Computed values

r2SCAN meta-GGA gives interstitial H in the core of the full 60° dislocation of cubic Si (Fd-3m) (Burgers vector 1/2⟨110⟩, line along ⟨110⟩, glide plane (111), core structure: glide set, with a 5/7 ring and its core atoms paired along the line, one defect per 15.4 Å of line) a d_NN(H), bulk, q = +1 of 1.59 Å and a Löwdin atomic charge on H in the bulk (q = +1) of -0.11 e.